First-principles data

When an isolated S adatom on a freestanding 2H-phase MoS2 monolayer biaxially stretched by 4% is calculated with rev-vdW-DF2, the lowest-energy charge state for a mid-gap Fermi level is 0.00 e.
We ran dielectric-dependent range-separated hybrid r2SCAN on interstitial Si inside the layer in free-standing monolayer MoSi2N4 and found that its lowest-energy charge state for a mid-gap Fermi level is 0.00 e, its most positive stable charge state is 1 e and its stable charge state, min. is -1 e.
We ran HSE06 on Pt interstitial inside the layer of free-standing monolayer 2H-WSe2 and found that its lowest-energy charge state for a mid-gap Fermi level is 0.00 e, its most positive stable charge state is 1 e and its stable charge state, min. is -1 e.
When H adatom on freestanding monolayer 1T-ZrS2 is calculated with rev-vdW-DF2, the lowest-energy charge state for a mid-gap Fermi level is 1 e.
When W_Si in free-standing monolayer WSi2N4 is calculated with r2SCAN+rVV10, the lowest-energy charge state for a mid-gap Fermi level is 0.00 e.
We ran rev-vdW-DF2 on the Ti adatom on the S side of free-standing monolayer Janus 2H-MoSSe and found that its lowest-energy charge state for a mid-gap Fermi level is 0.00 e.
We ran r2SCAN+rVV10 on yttrium ad-atom on a free-standing InSe sheet one layer thick (remark: a further charge may be stable) and found that its lowest-energy charge state for a mid-gap Fermi level is 1 e.
We ran rev-vdW-DF2 on Ti_Se in free-standing monolayer 2H-MoSe2 and found that its lowest-energy charge state for a mid-gap Fermi level is 0.00 e.
When a vacancy of Se beside a vacancy of Se in the same plane in free-standing monolayer 1T-PtSe2 is calculated with dielectric-dependent range-separated hybrid r2SCAN, the lowest-energy charge state for a mid-gap Fermi level is 0.00 e, the most positive stable charge state is 1 e and the stable charge state, min. is -1 e.
When N_S defect in a free-standing 1T-HfS2 monolayer is calculated with HSE06, the lowest-energy charge state for a mid-gap Fermi level is -1 e, the most positive stable charge state is 1 e and the stable charge state, min. is -1 e.
We ran dielectric-dependent range-separated hybrid r2SCAN on N on O's site in free-standing monolayer BiOCl (remark: a further charge may be stable) and found that its lowest-energy charge state for a mid-gap Fermi level is -1 e, its most positive stable charge state is 2 e and its stable charge state, min. is -1 e.
We ran r2SCAN+rVV10 on Sb adatom on freestanding monolayer 1T-ZrSe2 and found that its lowest-energy charge state for a mid-gap Fermi level is 1 e.
We ran dielectric-dependent range-separated hybrid r2SCAN on Cl on S's site in free-standing monolayer WS2 (2H) under 4% biaxial tension and found that its lowest-energy charge state for a mid-gap Fermi level is 1 e, its most positive stable charge state is 1 e and its stable charge state, min. is 0.00 e.
We ran rev-vdW-DF2 on B_Sn defect in a free-standing 1T-SnS2 monolayer (remark: a further charge may be stable) and found that its lowest-energy charge state for a mid-gap Fermi level is 1 e.
We ran HSE06 on Cl on Se's site in free-standing monolayer 1T-HfSe2 and found that its lowest-energy charge state for a mid-gap Fermi level is 1 e, its most positive stable charge state is 1 e and its stable charge state, min. is 0.00 e.
We ran r2SCAN+rVV10 on Ti_Mo + H adatom pair in a suspended 2H-MoTe2 monolayer and found that its lowest-energy charge state for a mid-gap Fermi level is -1 e.
When Y_N in free-standing monolayer h-BN is calculated with HSE06, the lowest-energy charge state for a mid-gap Fermi level is 0.00 e, the most positive stable charge state is 1 e and the stable charge state, min. is -1 e.
We ran r2SCAN+rVV10 on B_P in free-standing monolayer phosphorene and found that its lowest-energy charge state for a mid-gap Fermi level is 0.00 e.
We ran dielectric-dependent range-separated hybrid r2SCAN on hydrogen ad-atom on a free-standing GaS sheet one layer thick and found that its lowest-energy charge state for a mid-gap Fermi level is 1 e, its most positive stable charge state is 1 e and its stable charge state, min. is -1 e.